Simulation summary

1. ZnNi2AuN [P4/mmm], on the lattice of MgNi2AuN: PBEsol+DMFT computed Eg 0.00 eV